At the r2SCAN meta-GGA level, RuAsP (Pmn21) (+1% biaxial strain in the (001) plane) shows a maximum first-shell bond length around ruthenium of 2.517 Å and a strain component in the direction normal to (001) of -0.341 %.